r²SCAN predicts that Sr2MgRhO5 in Cmc21 has a rhodium 4d occupation number per atom of 7.0, a centre of gravity of the occupied Rh 4d states with respect to the top of the valence band of -3.18 eV, an oxygen 2p occupation number per atom of 5.2 and a centre of gravity of the occupied O 2p states with respect to the top of the valence band of -2.58 eV.

r²SCAN predicts that HfCo$_2$Si$_2$ in I4/mmm has a C$_{11}$ of 345 GPa, a C$_{12}$ of 139 GPa, a C$_{13}$ of 132 GPa, a C$_{33}$ of 369 GPa, a C$_{44}$ of 127 GPa and a C$_{66}$ of 148 GPa.